Calculated properties

antiperovskite Mg3NSb
functional: PET-OMAD-S (machine-learned potential)
remark: without LO-TO splitting
top zone-centre optical mode: 460 cm^-1